DFT results

Within r2SCAN with spin–orbit coupling, hole carriers in BaWN3 (C2/m) (remark: The undoped crystal's own electrons and holes change the coefficient by 10 μV/K or more up to 10¹⁸ per cm³ at 900 K, and the second set's often at heavier doping and lower temperature too. Those values hang on the gap, and on giving electrons and holes the same relaxation time. r2SCAN usually makes a gap too narrow. HSE06 gives these bands a gap of 2.02 eV) is found to have a thermoelectric power (TEP) at 900 K with doping of 1e+18 per cubic centimetre of 751 uV/K, a thermoelectric power (TEP) at 900 K with doping of 1e+19 per cubic centimetre of 614 uV/K, a thermoelectric power (TEP) at 900 K with doping of 1e+20 per cubic centimetre of 417 uV/K and a thermoelectric power (TEP) at 900 K with doping of 1e+21 per cubic centimetre of 219 uV/K.
Within DFT (r2SCAN), AgCr4SnSe8 (F-43m) (absolute temperature 600 K) is found to have a Λ_median of heat-carrying phonons of 28 nm, a median speed of heat-carrying phonons of 1.8 km/s and a thermal-conductivity-weighted median phonon lifetime of 11 ps.
Mo2C (P-31m) (at 300 K) was studied in DFT (r2SCAN), where its frequency below which phonons contribute 50% of κL equals 97 1/cm and its frequency below which phonons contribute 90% of κL equals 199 1/cm.
Within r2SCAN with spin–orbit coupling, hole carriers in Ba3CaTi2O8 (P-3m1) is found to have a thermoelectric power (TEP) at 900 K with doping of 1e+18 per cubic centimetre of 877 uV/K, a thermoelectric power (TEP) at 900 K with doping of 1e+19 per cubic centimetre of 678 uV/K, a thermoelectric power (TEP) at 900 K with doping of 1e+20 per cubic centimetre of 480 uV/K and a thermoelectric power (TEP) at 900 K with doping of 1e+21 per cubic centimetre of 282 uV/K.